Simulation summary

Pd2S3 [R-3m]
functional: LAK
electronic density of states near the Fermi level (within about 0.2 eV): 0.545 states/eV per atom

AuNi₂Zn [#139], -2.25% biaxial strain in the (001) plane
functional: AM05
remark: doubtful: the average over energy may be far from the value at the Fermi level itself, and can even change the other way
electronic density of states near the Fermi level (within about 0.2 eV): 0.915 states/eV per atom

AsGeTa [#129]
functional: DFT-LDA
electronic density of states near the Fermi level (within about 0.2 eV): 0.277 states/eV per atom

TiNbMo3Al3 [Pmm2], +3% shear strain between [100] and [001]
functional: DFT (PBEsol)
electronic density of states near the Fermi level (within about 0.2 eV): 0.669 states/eV per atom
strain-induced change in total energy: 5.652 meV atom⁻¹
shearing stress: 3.879 GPa

ZrSnS2Se2 [Cm]
functional: r2SCAN-L
electronic density of states near the Fermi level (within about 0.2 eV): 0.104 states/eV per atom

IrCo2CuGa4 [R-3m]
functional: HSE12s
remark: doubtful: a missing or small moment may come from starting with too little spin, or none
electronic density of states near the Fermi level (within about 0.2 eV): 0.432 states/eV per atom

CCeO [#12]
functional: r2SCAN meta-GGA
electronic density of states near the Fermi level (within about 0.2 eV): 1.504 states/eV per atom

GaRuU [#189], +1.5% uniaxial strain along [0001]
functional: DFT (PBEsol)
electronic density of states near the Fermi level (within about 0.2 eV): 1.774 states/eV per atom
spin polarization near EF: 51.43 %
maximum site-projected spin moment: 1.310 Bohr magnetons
strain-induced change in total energy: 1.078 meV atom⁻¹
σ_uniaxial (tensile > 0): 1.663 GPa

Co₃CuInSb [#156]
functional: PBEsol+SOC
electronic density of states near the Fermi level (within about 0.2 eV): 0.771 states/eV per atom
maximum site-projected spin moment: 0.435 Bohr magnetons
maximum absolute local orbital moment: 0.035 Bohr magnetons

BaInTe2F [P4/mmm]
functional: HSE06 hybrid DFT
electronic density of states near the Fermi level (within about 0.2 eV): 0.185 states/eV per atom

Si₂TaV [#166]
functional: DFT (PBEsol)
electronic density of states near the Fermi level (within about 0.2 eV): 0.787 states/eV per atom
mean Fermi speed: 3.595 10⁵ m/s

Rh5Al3 [Cmmm], +1% biaxial strain in the (001) plane
functional: DFT-LDA
electronic density of states near the Fermi level (within about 0.2 eV): 0.665 states/eV per atom